Computed values

Compound & System & Theory & Si-H Wiberg bond order (bond to the leaving group) & Intrinsic atomic orbital charge on the central Si [e] & Intrinsic atomic orbital charge on the leaving H [e] \\
\hline
the second transition state in the aqueous cleavage of the Si-H bond of SiH(GeH3)(OH)-H (a cluster model of SiGe) by HF & 3 further explicit waters, etchant at 1 mol/L, associative path; at this point: Si-H breaks and H transfer & ωB97M-V/SMD//B3LYP-D4 & 0.38 & 1.18 & -0.27 \\